{"formula": "P diffusing along the (101̄1)[12̄10] STGB of hcp Ru", "xc": "RPBE", "remark": "the same calculation in r2SCAN missed its lab check", "energy difference between substitutional P and the most stable state of P there [eV]": 0.00, "energy of the P_Ru–V_Ru pair relative to the most stable P state there [eV]": 1.56, "excess energy of interstitial or interstitialcy P over the most favorable P state there [eV]": 1.77}